DFT results

Q: What does a learned potential (on structures that it relaxed and DFT didn't) give for SiC [P-6m2] (ion: Cu, by: interstitial, directions: 1)?
A: The MLIP migration barrier of interstitial Cu along the lowest-energy path is 1.00 eV.